Computed values

Ti2MoWGe4Si4 in C222 was studied in optPBE-vdW, where its energy of formation equals -0.19 eV/atom.
Within PBEsol, MgAuZn2 in I-4m2 is found to have a volume of 15.7 Å³/atom.
Y3Ru2Au in P4/mmm (+1.5% uniaxial strain along [100]) was studied in PET-OMAD-S (machine-learned potential) (remark: without LO-TO splitting), where its top optical phonon equals 213 cm-1.
Within SOGGA, CuIn2SbSe2 in I-4m2 is found to have a bulk modulus of 56 GPa.